Calculated properties

splitting of surface-bound Si2H6 into 2 surface-bound SiH3 fragments on the (110) face of molybdenum already carrying 2.9 (CH3)3CN per square nanometer, 1.75 nm² surface supercell | r²SCAN+rVV10//rev-vdW-DF2 (remark: the same calculation in rev-vdW-DF2 missed its lab check on clean surfaces' barriers; an adsorbed state may be short-lived; the path may rise further; only an estimate, as no saddle converged) | ETS − E(separately adsorbed products) 4.52 eV